First-principles data

At the r²SCAN+rVV10 level, polar orthorhombic (Pca21) ZrO₂ (clamped to the polar phase's (011) plane at +3% biaxial strain, in its own lowest orientation) shows an effective number of nearest neighbors of Zr of 6.4, a mean bond length of zirconium atoms of 2.154 Å, an effective number of nearest neighbors of O of 3.3 and a mean bond length of oxygen atoms of 2.154 Å.
At the r²SCAN+rVV10 level, antipolar orthorhombic (Pbca) ZrO2 with N on 1.56% of the anion sites and Cl on 1.56% of the anion sites (stress-free, Zr32O62NCl cell) shows an effective number of nearest neighbors of Zr of 6.8, a mean bond length of zirconium atoms of 2.153 Å, an effective number of nearest neighbors of O of 3.4, a mean bond length of oxygen atoms of 2.151 Å, an effective number of nearest neighbors of N of 3.9 and a mean bond length of nitrogen atoms of 2.106 Å.
At the r²SCAN+rVV10 level, a (111) BaTiO₃/BaZrO₃ perovskite SL (1 and 1 cation planes in turn, stress-free, space group Fm-3m) (remark: not checked against measurements) shows an effective number of neighbours coordinating zirconium of 6, a greatest distance of any Zr atom from its ideal site of 0.00 Å, an avg. bond distance for Ti of 1.982 Å, a smallest nearest-neighbor distance around Ti of 1.982 Å, an effective number of neighbours coordinating titanium of 6 and a greatest distance of any Ti atom from its ideal site of 0.00 Å.
According to r²SCAN+rVV10, (N, F) co-doped BaZrO₃ perovskite (1 N and 1 F on O sites per 8 f.u.) (lowest arrangement found, stress-free, space group Pmm2) (remark: not checked against measurements; its symmetry isn't settled) has an effective number of neighbours coordinating zirconium of 5.9, a greatest distance of any Zr atom from its ideal site of 0.13 Å, a greatest distance of any O atom from its ideal site of 0.20 Å, a greatest distance of any N atom from its ideal site of 0.11 Å and a greatest distance of any F atom from its ideal site of 0.12 Å.